DFT results

Q: What does r2SCAN+D3(BJ) give for triclinic InGa3Se4 (P1, triclinic)?
A: The lattice constant a is 7.624 Å, the lattice constant b is 7.637 Å and the lattice constant c is 16.73 Å.

Task: estimate the DFT-r2SCAN result for a Pd substitutional on Cu (PdCu) in cubic MgHfCu4 (F-43m, cubic) (1 in 16).
Answer: lattice constant a 7.001 Å, mean distance from the doped site to its 6 nearest neighbours 2.546 Å and change in volume per atom 1.206 %